First-principles data

When cubic Tl3GaSb4 (P-43m) is calculated with r2SCAN+rVV10, the magnetic moment is 0.00 μB/atom.
We ran r2SCAN+rVV10 on triclinic LaPtPO (P-1) and found that its magnetic moment is 0.00 μB/atom.
When monoclinic NiMnTi2N4 (P2/c) is calculated with r²SCAN (remark: the magnetic order is undecided), the magnetic moment is 0.12 μB/atom.
When orthorhombic Pd5As3 (Amm2) is calculated with r2SCAN+rVV10, the magnetic moment is 0.00 μB/atom.
When triclinic AuGaZrO4 (P-1) is calculated with r²SCAN, the magnetic moment is 0.00 μB/atom.
We ran r²SCAN on tetragonal ordered LiGa0.75Al0.25Ge (P-4m2) and found that its magnetic moment is 0.00 μB/atom.
When orthorhombic ZnSnSiO5 (Cmme) is calculated with r2SCAN+rVV10, the magnetic moment is 0.00 μB/atom.
When trigonal AlSiP (P3m1) is calculated with r²SCAN, the magnetic moment is 0.00 μB/atom.